Compound	Method	Remark	Static dielectric constant
25Al2O3-45HfO2-30SrO glass (mol%)	r2SCAN meta-GGA	a learned potential made the glass	14.0
Si0.4Al0.31Hf0.29O0.942N0.602 glass	r2SCAN meta-GGA	a learned potential made the glass	11.5
Hf0.58Al0.42O0.716N0.716 glass	r2SCAN meta-GGA	a learned potential made the glass	18.8
73.4SiO2-17.7Y2O3-8.9Li2O glass (mol%)	r2SCAN meta-GGA	a learned potential made the glass	8.15